First-principles data

Formula, Space group, System, Theory, Remark, Result, expt.
a 2-atom Pt cluster on Ru(0001), -, lowest heaped or upright form, r²SCAN+rVV10, -, "r_min(Pt-Pt) within the cluster 2.31 Å; distance to the nearest surface Ru atom 2.49 Å; Bader net charge on the supported cluster (positive = electron-deficient) -0.51 e; cluster-projected net spin moment, Hirshfeld scheme 0.0 Bohr magnetons; energy to detach the cluster from the support with its shape held frozen (positive if bound) 4.85 eV", -
gas-phase dissociative ionization e⁻ + dmbd → CH3C(CH2)C(CH)CH3 + H⁺ + 2 e⁻, -, "parent molecule: 2,3-dimethyl-1,3-butadiene", CCSD(T)//ωB97X-D3(BJ), -, 0 K thermochemical threshold energy 18.35 eV, -
clean (001) face of HfO₂ in the monoclinic phase, -, "S atom (in C2H5S; bonded to C, and to 2 Hf of the surface) of reacted EtSH (split into C2H5S (on Hf) and H (on O)), adsorbed at an areal density of 0.95/nm²", r²SCAN+rVV10, "the surface is metastable, as it has a lower form; other products may be lower", length of the S–C bond 1.83 Å; shortest S–Hf bond length to the surface 2.63 Å; max. S-Hf bond length (adsorbate-substrate) 2.71 Å; height relative to the topmost heavy atom of the surface before adsorption 1.1 Å, -
a-In-Zn-O (cation ratio In:Zn = 5:1), -, "In atom (bonded to 5 O; 2.68 Å from the defect) at interstitial H (charge -1; as a hydroxyl; nearest metals In at 2.7 Å, In at 2.8 Å, In at 2.8 Å, In at 2.8 Å and In at 2.9 Å)", r2SCAN, "such values missed their lab check, which had only other elements; a learned potential made the glass; metals trap two of the electrons, and in HSE06 such forms are almost never as stable as charge +1; includes a lasting rearrangement of the glass", ¹¹⁵In NMR quadrupolar coupling parameter C_Q 159 MHz; EFG tensor asymmetry 0.83, -
HfMoSi, Pnma, "after r2SCAN structural relaxation, unit cell with b < a < c", r²SCAN with spin–orbit coupling + Boltzmann transport with a constant mean free path, the same calculation in r2SCAN missed its lab check, single-band carrier concentration at 295 K from the absolute value of the mean RH 6.49 ×10²² cm⁻³; 295 K Hall mobility per nm of MFP 0.408 cm²/(V s), -
gaseous c-C4F7, -, name: heptafluorocyclobutyl radical, PBE0-D3(BJ)//ωB97X-D3(BJ), -, adiabatic ionization energy 10.20 eV, -
a-SiO₂ with a Si-CH₃ coverage of 4.1 nm⁻², -, "reaction HfCl4 → HfCl3* + Cl*, slab cell with a surface area of 1.45 nm²", r²SCAN+rVV10, not checked against measurements; may include the release of crowding strain; one patch of a glass that a learned potential made; the slab may have a lower form, reaction energy from the separated reactants to the adsorbed products -1.33 eV, -
Ni2ScAl, Fm-3m, -, PBEsol, -, length of lattice vector a 5.982 Å, a = 5.99 Å (MnCu2Al type)